First-principles data

ωB97M-V/SMD//B3LYP-D4 run on Ge-Ge bond-breaking attack of OH⁻(aq) on the GeH(GeH3)F-GeH3 cluster model of germanium, microsolvated by 3 extra waters, 1 mol/L etchant, associative route (remark: this method missed its lab check; the change with temperature is unreliable; ωB97M-V's barriers for Ge and SiGe are far above those from measured etch rates) finished: Gibbs energy barrier at 80 °C (largest rise from the reactants or any minimum reached first) = 92.6 kJ/mol, log10 of the Eyring rate per bond in s⁻¹ (80 °C, 1 mol/L of etchant) = -0.8
ωB97M-V/SMD//B3LYP-D4 run on the aqueous cleavage of the Si-O bond of SiF3-OSi(CH3)3 (a cluster model of a silylated oxide or low-k film) by OH⁻, 3 further explicit waters, etchant at 1 mol/L, associative path (remark: this method missed its lab check; the change with temperature is unreliable) finished: Gibbs energy barrier at 80 °C (largest rise from the reactants or any minimum reached first) = 77.3 kJ/mol, log10 of the Eyring rate per bond in s⁻¹ (80 °C, 1 mol/L of etchant) = 1.4
ωB97M-V/SMD//B3LYP-D4 run on the aqueous oxidation of the Si-Si bond of Si(OH)3-SiH2BH3⁻ (a cluster model of boron-doped silicon) by peracetic acid, 3 further explicit waters, etchant at 1 mol/L, one-step oxidation (remark: this method missed its lab check; the change with temperature is unreliable) finished: Gibbs energy barrier at 80 °C (largest rise from the reactants or any minimum reached first) = 108.2 kJ/mol, log10 of the Eyring rate per bond in s⁻¹ (80 °C, 1 mol/L of etchant) = -3.1
ωB97M-V/SMD//B3LYP-D4 run on SiO2 etching in water (cluster Si(OH)3-OSi(OH)3, Si-O bond broken by 2 HF), reactants plus 3 explicit H2O, preformed etchant complex conc. 1 M, associative mechanism (remark: this method missed its lab check; the change with temperature is unreliable) finished: Gibbs energy barrier at 80 °C (largest rise from the reactants or any minimum reached first) = 63.4 kJ/mol, log10 of the Eyring rate per bond in s⁻¹ (80 °C, 1 mol/L of preassociated etchant) = 3.5